First-principles data

Formula	Case	Theory	Remark	Thermodynamically stable charge state for all Fermi levels in the gap of amorphous In3GaZn2O8 [e]
Sn_In near the a-Al2O3/a-In3GaZn2O8 interface	2.4 Å deep in the a-In3GaZn2O8 layer measured from interface 1, bonded to 5 O	HSE06	one site in one model; shallow levels aren't counted	1
Hf_In near the a-HfO2/a-In3GaZn2O8 interface	4.6 Å deep in the a-In3GaZn2O8 layer measured from interface 1, bonded to 6 O	r²SCAN	one site in one model; shallow levels aren't counted	1